DFT results

hexagonal Na3Sr3AsSb2 (P-62m, no. 189), at a pressure of 3 GPa by HSE06 hybrid DFT (remark: without LO-TO splitting) -> highest Γ-point phonon frequency 223 cm-1